First-principles data

Fe3CoNi8 (Pmmm), -3.6% biaxial strain in the (001) plane, other dimensions held | MEAM (force field) | E_strain 43.04 meV atom⁻¹ | half-trace of the in-plane stress tensor (compression negative) -18.66 GPa
La2O3 (P6/mmm), +2% biaxial strain in the (0001) plane | PBE | E_strain 9.806 meV atom⁻¹ | half-trace of the in-plane stress tensor (compression negative) 3.281 GPa
NbCo (Pm3̄m), ε_[111] = +0.5%, uniaxial | MACE-MPA-0 (machine-learned potential) | E_strain 0.116 meV atom⁻¹ | σ_uniaxial (tensile > 0) 0.516 GPa
Ga4P3As (P-4m2), -2.4% biaxial strain in the (001) plane, other dimensions held | SevenNet-l3i5 (machine-learned potential) | E_strain 12.61 meV atom⁻¹ | half-trace of the in-plane stress tensor (compression negative) -4.118 GPa
WGeSi (I4mm), (100)-plane biaxial strain: +2.25%, cell clamped out of plane | PET-MAD-S 1.6 (machine-learned potential) | E_strain 19.53 meV atom⁻¹ | half-trace of the in-plane stress tensor (compression negative) 9.450 GPa
Zn₈S₇Se (P3m1), ε_[0001] = +1%, uniaxial | Stillinger-Weber (force field) | E_strain 0.467 meV atom⁻¹ | σ_uniaxial (tensile > 0) 0.730 GPa
MgZnSe₂ (P3m1), biaxially strained by +0.8% in the (0001) plane | PET-OMAD-S (machine-learned potential) | E_strain 0.905 meV atom⁻¹ | half-trace of the in-plane stress tensor (compression negative) 0.739 GPa
Ta₃Nb₂C₅ (R3̄m), ε_[112̄0] = -1%, uniaxial | PET-OMat-S (machine-learned potential) | E_strain 1.315 meV atom⁻¹ | σ_uniaxial (tensile > 0) -3.810 GPa